| Compound | Case | Method | Remark | Adsorption energy before reaction (negative if bound) [eV] | Reaction energy with both reactants and products at infinite separation [eV] | Product-complex energy relative to the separated reactants (products adsorbed, not yet desorbed) [eV] | E<sub>des</sub> (product) [eV] |
|---|---|---|---|---|---|---|---|
| hydroxylated α-cristobalite SiO<sub>2</sub>(101) with 4.9 single silanols per nm² | reaction O-WCl4* + H2O2 → O-WCl3(OOH)* + HCl (co-reactant's ligand exchange; following O-H* + WCl5 → O-WCl4* + HCl; the grafted W is bonded to one O and one OH of the surface), A = 1.63 nm² per surface cell | HSE06-D3(BJ)//r²SCAN+rVV10 with a ωB97M-V cluster correction | not checked against measurements | -1.17 | 0.03 | -0.19 | 0.22 |